Q: What does r2SCAN give for 1T-PdSe2 (P-3m1) (-1.2% uniaxial strain along [0001])?
A: The avg. transverse strain ε_T is 0.209 %.

Q: What does r2SCAN give for hexagonal ScNiGa (P-62m, no. 189) (-3% strain applied along the [1-100] axis)?
A: The avg. transverse strain ε_T is 1.086 %.

Task: estimate the HSE06 result for MgCN2 (R-3m) (-2% uniaxial strain along [0001]).
Answer: avg. transverse strain ε_T 0.649 %

Q: What does r2SCAN give for rhombohedral LaYSbBi (R3m, no. 160) (+1% strain applied along the [11-20] axis)?
A: The avg. transverse strain ε_T is -0.290 %.

Q: What does r2SCAN give for hexagonal CdMoN2 (P63mc, no. 186) (-1% strain applied along the [0001] axis)?
A: The avg. transverse strain ε_T is 0.153 %.

Task: estimate the PBEsol result for tetragonal Na2MnSnSe4 (I-4, no. 82) (+1.2% strain applied along the [001] axis).
Answer: avg. transverse strain ε_T -0.365 %

Q: What does r2SCAN+rVV10 give for SrPbZn2O2S2 (P3m1) (+1.2% uniaxial strain along [11-20])?
A: The avg. transverse strain ε_T is -0.402 %.

Task: estimate the r2SCAN result for Mo6Co7 mu phase (+2.4% strain applied along the [0001] axis).
Answer: avg. transverse strain ε_T -0.658 %

Q: What does r2SCAN give for beta-dichromium nitride (P-31m, no. 162) (+3% strain applied along the [1-100] axis)?
A: The avg. transverse strain ε_T is -0.911 %.

Q: What does r2SCAN give for rhombohedral Al4ZrTi2O12 (R-3, no. 148) (-1.5% strain applied along the [11-20] axis)?
A: The avg. transverse strain ε_T is 0.459 %.

Q: What does r2SCAN give for hexagonal Mg2NiAl (P63/mmc, no. 194) (+1.5% strain applied along the [1-100] axis)?
A: The avg. transverse strain ε_T is -0.506 %.

Task: estimate the r2SCAN result for hexagonal Sc3As2Se (P63/mmc, no. 194) (+3% strain applied along the [0001] axis).
Answer: avg. transverse strain ε_T -0.752 %

Q: What does r2SCAN+D3(BJ) give for CuSn2O3 (P4mm) (+0.75% uniaxial strain along [110])?
A: The avg. transverse strain ε_T is -0.245 %.

Q: What does HSE06 give for wurtzite magnesium selenide (P63mc, no. 186) (-2.25% strain applied along the [11-20] axis)?
A: The avg. transverse strain ε_T is 0.746 %.

Task: estimate the r2SCAN result for trigonal MgCd4Zn3S8 (P3m1, no. 156) (-0.8% strain applied along the [0001] axis).
Answer: avg. transverse strain ε_T 0.249 %

Task: estimate the r2SCAN result for Pb3CdSe4 (P4/mmm) (-3% uniaxial strain along [110]).
Answer: avg. transverse strain ε_T 0.378 %

Q: What does r2SCAN give for Sn4SiGe3 (R3m) (+0.75% uniaxial strain along [0001])?
A: The avg. transverse strain ε_T is -0.157 %.

Task: estimate the PBEsol result for tetragonal Sc2CrNi9 (P4/mmm, no. 123) (+1% strain applied along the [001] axis).
Answer: avg. transverse strain ε_T -0.335 %

Q: What does r2SCAN give for hexagonal Hf6SnBi2 (P-62m, no. 189) (-3% strain applied along the [0001] axis)?
A: The avg. transverse strain ε_T is 0.932 %.

Task: estimate the r2SCAN result for rhombohedral BaMgAgGa (R3m, no. 160) (+3.6% strain applied along the [0001] axis).
Answer: avg. transverse strain ε_T -0.469 %

Task: estimate the r2SCAN result for Zr2Ta3Cr (R-3m) (-1.2% uniaxial strain along [1-100]).
Answer: avg. transverse strain ε_T 0.432 %

Q: What does r2SCAN give for tetragonal Mn2Co4AlGe (P4/mmm, no. 123) (+1.5% strain applied along the [001] axis)?
A: The avg. transverse strain ε_T is -0.480 %.

Task: estimate the r2SCAN+D3(BJ) result for NbS2 (P63/mmc) (-2% uniaxial strain along [11-20]).
Answer: avg. transverse strain ε_T 0.414 %

Q: What does r2SCAN give for tetragonal ScSbS (P4/nmm, no. 129) (+4.5% strain applied along the [001] axis)?
A: The avg. transverse strain ε_T is -0.608 %.